LAK on r²SCAN geometries predicts that a Zn atom (bonded to 3 O; to 4 O without the defect; 3.75 Å from the defect) at an O vacancy (charge 0; the missing O was bonded to 1 In, 1 Ga and 1 Zn; nearest metals Zn at 1.3 Å, Ga at 2.0 Å, In at 2.4 Å, Ga at 3.2 Å and Ga at 3.5 Å) in amorphous InGaZnO4 (cooled at 270 K/ps) (remark: such values missed their lab check; a learned potential made the glass) has a C_Q(⁶⁷Zn) of 43.6 MHz.
LAK on r²SCAN geometries predicts that a Zn atom (bonded to 4 O; 2.70 Å from the defect) at an O vacancy (charge 0; the missing O was bonded to 2 In and 1 Ga; nearest metals Ga at 1.6 Å, In at 1.7 Å, In at 2.2 Å, Zn at 2.7 Å and Ga at 2.7 Å) in amorphous In-Ga-Zn-O (In:Ga:Zn = 1:3:2) (remark: such values missed their lab check; a learned potential made the glass; the sign means little, as η is near 1) has a C_Q(⁶⁷Zn) of 21.8 MHz.
DFT-r2SCAN gives a Zn atom (bonded to 4 O at 1.90 to 2.06 Å) (the lower in coupling of 2 such) in amorphous In-Ga-Zn oxide (In:Ga:Zn = 1:1:4) (defect-free, quenched sample 2) (remark: such values missed their lab check; a learned potential made the glass) a C_Q(⁶⁷Zn) of -25.1 MHz and a quadrupolar asymmetry of 0.38.
LAK on r²SCAN geometries gives a Zn atom (bonded to 4 O at 1.94 to 2.02 Å) (the highest in coupling of 3 such) in non-crystalline Ga-Zn oxide of metal composition Ga:Zn = 1:2 (no defects, quench #2) (remark: such values missed their lab check; a learned potential made the glass) a C_Q(⁶⁷Zn) of 20.6 MHz.
HSE06 on r²SCAN geometries predicts that a Zn atom (bonded to 4 O; 3.46 Å from the defect) at an O vacancy (charge 0; the missing O was bonded to 1 In, 1 Ga and 2 Zn; nearest metals Ga at 1.6 Å, In at 1.7 Å, Zn at 2.4 Å, Zn at 2.5 Å and Zn at 3.5 Å) in amorphous In-Ga-Zn oxide (In:Ga:Zn = 4:1:1) (remark: such values missed their lab check; a learned potential made the glass) has a C_Q(⁶⁷Zn) of -30.4 MHz.
DFT-r2SCAN predicts that a Zn atom (bonded to 4 O at 1.90 to 2.10 Å) in non-crystalline In-Zn oxide of metal composition In:Zn = 1:3 (no defects, quench #2) (remark: such values missed their lab check; a learned potential made the glass) has a C_Q(⁶⁷Zn) of -27.3 MHz and a quadrupolar asymmetry of 0.35.
LAK on r²SCAN geometries predicts that a Zn atom (bonded to 4 O; 3.89 Å from the defect) (the lower in coupling of 2 such) at interstitial H (charge +1; as a hydroxyl; nearest metals Zn at 2.6 Å, Zn at 2.7 Å, Zn at 2.8 Å, Zn at 3.0 Å and Zn at 3.0 Å) in non-crystalline Ga-Zn oxide of metal composition Ga:Zn = 1:5 (remark: such values missed their lab check; a learned potential made the glass; includes a lasting rearrangement of the glass) has a C_Q(⁶⁷Zn) of 13.4 MHz.
LAK on r²SCAN geometries predicts that a Zn atom (bonded to 4 O; 3.92 Å from the defect) at an O vacancy (charge +2; the missing O was bonded to 2 In and 2 Zn; nearest metals Zn at 2.1 Å, In at 2.4 Å, In at 2.5 Å, Zn at 2.5 Å and In at 3.2 Å) in amorphous In-Ga-Zn-O (In:Ga:Zn = 3:1:2) (remark: such values missed their lab check; a learned potential made the glass) has a C_Q(⁶⁷Zn) of 24.1 MHz.